We ran DFT (r2SCAN) on SrAcPd2 in Amm2 and found that its formation energy is -0.74 eV per atom. We ran DFT (r2SCAN) on La2Au3Sb in Pmm2, orthorhombic and found that its volume is 25.8 Å³ per atom. When FeRuIr in Imm2, orthorhombic is calculated with DFT (r2SCAN), the largest spin moment within a sphere is 2.92 μB. When PbCuF5 in C2/c is calculated with DFT (r2SCAN), the sizes of spin moments (with spin-orbit coupling, Cu) is 1.08 μB. We ran DFT (r2SCAN) on Pd2AuIn2 in Cmc21 and found that its width of hyperbolic range is 0.00 eV and its mean interband ε2 from 800 to 2500 nm is 35. We ran DFT (r2SCAN) on La2SbO5F in P21/c, monoclinic and found that its electron mass (at 16° from the normal to the bc plane) is 0.93 m_e, its electron mass (along b) is 1.2 m_e and its electron mass (at 16° from c) is 1.5 m_e. We ran DFT (r2SCAN) on Gd3(BO3)S3 in P-1, triclinic and found that its electrons per atom (filled shells, Gd 5d) is 1.5, its band centre from the valence band top (filled shells, Gd 5d) is -3.64 eV, its electrons per atom (filled shells, Gd 4f) is 7.1, its band centre from the valence band top (filled shells, Gd 4f) is -4.23 eV, its electrons per atom (filled shells, B 2p) is 1.0 and its band centre from the valence band top (filled shells, B 2p) is -6.19 eV. We ran DFT (r2SCAN) on Ti2TaSn in Cmcm, orthorhombic and found that its nearest neighbours (Ti–Ta) is 2.76 Å and its nearest neighbours (Ti–Sn) is 2.81 Å. When LaY2As3 in P-3m1, trigonal is calculated with r2SCAN+rVV10, the formation energy is -1.82 eV per atom. We ran r2SCAN+U shifted to the HSE06 gap on SrYCr2O8 in F222 and found that its refractive index at long wavelengths is 2.20, its electronic permittivity is 4.84, its refractive index at 589 nm is 1.39, its birefringence at long wavelengths is 0.064, its birefringence at 589 nm is 1.023 and its onset of direct absorption at 1 per μm is 1.73 eV. We ran DFT (r2SCAN) on Rh2PdSn in P4/mmm, tetragonal and found that its mean Bader basin volume (Rh) is 15.8 Å³, its mean Bader basin volume (Pd) is 15.3 Å³ and its mean Bader basin volume (Sn) is 14.5 Å³. When Ca5Cu2N4 in P4/ncc is calculated with DFT (r2SCAN), the electron density of states mass is 1.2 m_e, the effective density of conduction states at 300 K is 3.5e+19 per cm³, the distance to the next conduction band is 0.00 eV, the hole mass is 6.9 m_e, the hole density of states mass is 16 m_e and the effective density of valence states at 300 K is 1.6e+21 per cm³. We ran DFT (r2SCAN) on Ba4Pt3Ga in Pmm2, orthorhombic and found that its calculated band gap with spin-orbit coupling is 0.00 eV. We ran r2SCAN+rVV10 on BaIn3Bi4 in C2/m, monoclinic and found that its elastic constant (C11) is 42.9 GPa, its elastic constant (C12) is 33.0 GPa, its elastic constant (C13) is 36.0 GPa, its elastic constant (C22) is 63.0 GPa, its elastic constant (C23) is 35.2 GPa and its elastic constant (C33) is 49.4 GPa. We ran DFT (r2SCAN) on Pd3Sn2S2 in I213 and found that its permittivity at 633 nm (ε1) is -0.63 and its permittivity at 633 nm (ε2) is 13. We ran r2SCAN shifted to the HSE06 gap on Ga27As26N in F-43m, cubic and found that its direct absorption at 589 nm is 6.1 per μm and its efficiency of an ideal solar cell 0.5 μm thick by direct absorption is 15.0 %. We ran DFT (r2SCAN) on Pa2OsSi2 in Immm, orthorhombic and found that its plasma frequency is 3.82 eV, its rms Fermi velocity is 3.13 ×10⁵ m/s, its resistivity times mean free path is 11.9 ×10⁻¹⁶ Ω m², its lowest plasma frequency is 2.91 eV, its highest plasma frequency is 4.83 eV and its resistivity times mean free path along best axis is 8.04 ×10⁻¹⁶ Ω m². We ran DFT (r2SCAN) on Pd4Au3Sn2 in C2/m and found that its calculated band gap is 0.00 eV. When GaSnF5 in Immm, orthorhombic is calculated with DFT (r2SCAN), the nearest neighbours (Ga–F) is 1.85 Å and the nearest neighbours (Sn–F) is 2.31 Å. When Rb2BeBr4 in P21/m, monoclinic is calculated with r2SCAN+rVV10 shifted to the HSE06 gap, the onset of direct absorption at 1 per μm is 5.95 eV, the calculated onset above band gap is 0.23 eV, the onset of direct absorption at 10 per μm is 6.80 eV, the direct absorption at 589 nm is 0.00 per μm and the efficiency of an ideal solar cell 0.5 μm thick by direct absorption is 0.0 %. When SrPtIn3 in I4mm, tetragonal is calculated with DFT (r2SCAN), the resistivity times mean free path along worst axis is 17.7 ×10⁻¹⁶ Ω m². When CuMnS2 in P-4m2 is calculated with DFT (r2SCAN), the field gradient Vzz (Cu) is -0.71 ×10²¹ V/m², the field gradient's asymmetry (Cu) is 0.00, the quadrupole coupling size (Cu) is 3.79 MHz, the highest NQR line (Cu) is 1.89 MHz, the field gradient Vzz (Mn) is 0.10 ×10²¹ V/m² and the field gradient's asymmetry (Mn) is 0.00. When Y5NiGa2 in Pbam, orthorhombic is calculated with DFT (r2SCAN), the resistivity times mean free path along worst axis is 54.0 ×10⁻¹⁶ Ω m². When Sc5RuIn4 in P4/mmm, tetragonal is calculated with DFT (r2SCAN), the states at the Fermi level per eV per atom of its element (Sc 3d) is 0.65, the states at the Fermi level per eV per atom of its element (Ru 4d) is 0.46, the states at the Fermi level per eV per atom of its element (In 5s) is 0.023 and the states at the Fermi level per eV per atom of its element (In 5p) is 0.29. When KCaPuBr6 in P-31c, trigonal is calculated with r2SCAN+U, the energy above hull is 7 meV/atom and the density is 3.91 g/cm³. We ran r2SCAN+rVV10 on BaS2 in Immm, orthorhombic and found that its distance to the next valence band is 0.50 eV. When Mn6ZnP4 in P-6m2, hexagonal is calculated with DFT (r2SCAN), the mean Bader basin volume (Mn) is 10.8 Å³, the mean Bader basin volume (Zn) is 13.0 Å³ and the mean Bader basin volume (P) is 17.4 Å³. We ran DFT (r2SCAN) on CaLa3Ag4 in P4/mmm, tetragonal (remark: metallic, and in good metals electrons carry most of the heat) and found that its bulk over shear modulus is 2.73, its longitudinal sound speed is 3.36 km/s, its transverse sound speed is 1.66 km/s, its mean sound speed is 1.87 km/s, its Debye temperature is 185 K and its minimum lattice thermal conductivity is 0.41 W/(m K). When PbSn3Br8 in R-3m, rhombohedral is calculated with r2SCAN+rVV10, the nearest neighbours (Sn–Br) is 2.99 Å and the nearest neighbours (Pb–Br) is 3.04 Å. When Y8CAs3Te3 in R-3m is calculated with r2SCAN+rVV10, the permittivity at 633 nm (ε1) is 5.5 and the permittivity at 633 nm (ε2) is 4.4. We ran DFT (r2SCAN) on Pt14AgSb in Cmmm and found that its electrons per atom (filled shells, Pt 5d) is 9.0, its band centre from the Fermi level (filled shells, Pt 5d) is -3.24 eV, its electrons per atom (filled shells, Ag 4d) is 9.8, its band centre from the Fermi level (filled shells, Ag 4d) is -4.90 eV, its electrons per atom (filled shells, Sb 5s) is 1.6 and its band centre from the Fermi level (filled shells, Sb 5s) is -10.47 eV. When TlHg2MnCl8 in P-1, triclinic is calculated with r2SCAN+U+rVV10, the electron mass (at 5° from [101]) is 5.5 m_e and the electron mass (at 23° from [110]) is 11 m_e.